Calculated properties

r²SCAN gives orthorhombic Fe3N2(100) (Pnma) (5.7 Å slab) a magnetic moment of 1.6 μB/atom.

r²SCAN predicts that tetragonal Ru3CoNi2Al6 (I4/mmm) has a near-Fermi-level density of states (DOS, window half-width ≈ 0.4 eV) of 0.236 states/eV per atom.

HSE06 predicts that a neutral Zn antisite on the Bi site in cubic CuZnBi (F-43m) (24 atoms per supercell) has a near-Fermi-level density of states (DOS, window half-width ≈ 0.4 eV) of 0.289 states/eV per atom.

PBEsol predicts that CsNa2H2F (Immm) has an average electron effective mass of 0.59 m_0.

SevenNet-l3i5 (machine-learned potential) gives Ag incorporated on the Pd sublattice (11-fold site) in tetragonal VPd5As (P4/mmm) (1 out of 20) a ΔE_sub of 0.9 eV.

PBEsol+DMFT gives Ti2VPtN (Cmmm) a largest lasting magnetic moment of any d shell in the paramagnetic regime of 0.675 Bohr magnetons, a max. d-shell μ_inst of 1.963 Bohr magnetons and a ratio of the quasiparticle effective mass to the band mass of 1.604.

HSE06 gives hexagonal Pt2Pd7(10-10) (P-62m) (6.6 Å slab) a workfunction of 5.5 eV.

HSE06 gives tetragonal CrRu5Si4(110) (P4/mmm) (8.2 Å slab) (remark: not the ground state) a near-Fermi-level density of states (DOS, window half-width ≈ 0.2 eV) of 0.276 states/eV per atom, a spin polarization near the Fermi level of 19.78 % and a largest single-site spin moment (m_max) of 3.442 Bohr magnetons.

PET-MAD-S 1.6 (machine-learned potential) gives tetragonal LaAg2Al2(100) (P4/nmm) (6.6 Å slab) a surface energy per unit area of 1.2 J m-2.

r²SCAN+SOC predicts that tetragonal CaRh2GaSi(100) (P4/nmm) (6.2 Å slab) has a surface energy per unit area of 1.4 J m-2.

SOGGA11 gives Sn substituting for Sb (4-fold site) in Sr2Ir4InSb3 (C222) (1 in 9) a near-Fermi-level density of states (DOS, window half-width ≈ 0.4 eV) of 0.567 states/eV per atom.

HSE06 predicts that Cu incorporated on the Ni sublattice (site 2 of 2) in monoclinic Ni3GeS2Se2 (C2) (1 out of 12) has a near-Fermi-level density of states (DOS, window half-width ≈ 0.4 eV) of 0.540 states/eV per atom.

vdW-DF-cx predicts that orthorhombic V5Cu (Cmmm) has a near-Fermi-level density of states (DOS, window half-width ≈ 0.2 eV) of 1.230 states/eV per atom.

r²SCAN+rVV10 gives a neutral In-on-Hf antisite in Hf2Zr2Co2In5 (P2/m) (33-atom cell, from the pure elements) an E_form of 1.5 eV.

r²SCAN gives Ba incorporated on the Sr sublattice in tetragonal Sr2IrAuC (P4/mmm) (1 out of 12) a near-Fermi-level density of states (DOS, window half-width ≈ 0.4 eV) of 0.341 states/eV per atom.

HSE06 predicts that a neutral H interstitial defect in hexagonal ordered Hf0.5Ti1.5C (P63/mmc) (48 atoms per supercell, pure elements as reference) (remark: doubtful: it includes the strain energy of another functional's geometry) has an E_form of -0.7 eV.

r²SCAN gives a neutral Cu vacancy in MgCu4Zn3 (P4/mmm) (32-atom cell, from the pure elements) an E_form of 0.4 eV.

PBEsol predicts that orthorhombic Rb2PbO3(100) (Pnma) (9.1 Å slab) has a calculated band gap Eg of 0.2 eV.

PET-OMat-S (machine-learned potential) predicts that the (001) surface of MnCoGe (Pnma) (3.5 Å film) has a surface energy per unit area of 1.9 J m-2.

r²SCAN+SOC predicts that orthorhombic TiRu6Si5(010) (Cmmm) (18.7 Å slab) has a near-Fermi-level density of states (DOS, window half-width ≈ 0.2 eV) of 0.259 states/eV per atom.

r²SCAN+D3(BJ) predicts that a free-standing 2D crystal of monoclinic ordered HfS1.75Se0.25 (Cm) (2L) has a cleaving energy of 0.4 J m-2.

LDA gives tetragonal IrRh2Ni2Al5 (P4/mmm) a near-Fermi-level density of states (DOS, window half-width ≈ 0.2 eV) of 0.421 states/eV per atom.

rev-vdW-DF2 gives a (001)-oriented film of PbCl2 (slab thickness of about 9 Å) an electron affinity χ of 3.6 eV.

HSE06 gives a neutral V vacancy in MgVO2 (C2/m) (32-atom cell, from the pure elements) (remark: doubtful: it includes the strain energy of another functional's geometry) an E_form of 2.4 eV.